Simulation summary

(101)-oriented Pt₃Ta surface (Pmmn, No. 59) | r2SCAN | surface energy: 2.40 J/m²